## HfZrTi2O8 in P2
PET-MAD-S 1.6 (machine-learned potential) results
enthalpy of mixing ΔH_mix from the P2/c end members ZrTiO4 and HfTiO4: 0.427 meV atom⁻¹